DFT results

Calculations on the C–Ga complex (C_i–Ga_Si) in diamond cubic silicon (Fd-3m) (defect charge -1, Cs point symmetry) with r²SCAN yield a mean distance from C to 3 Si neighbours (for the defect's C, 64-site cell, one k-point) of 1.784 Å and a net spin moment of 0 μB.